Simulation summary

Within transition-state theory on rev-vdW-DF2//r2SCAN+rVV10, the reaction O-H* + B2H6 → O-BH2* + BH3* + H2 (with further changes of bonds) on SiOCH, modeled as methylated amorphous SiO2 with 2.8 Si-CH3 and 1.4 OH per nm² (supercell area 1.45 nm², p_gas = 10 Pa) (remark: this method missed its lab check on sticking probabilities; one patch of a glass that a learned potential made; other bonds change too; the slab may have a lower form) is found to have an Arrhenius activation energy of the surface reaction starting from the adsorbed state at 250 °C of 1.10 eV, a log10 of the first-order rate constant for reaction of the adsorbed species, in s⁻¹, at 250 °C of 1.1, a log10 kr (reverse reaction, kr in s⁻¹) at 250 °C of 3.3 and a base-10 logarithm of the reactive sticking coefficient, 250 °C of -10.9.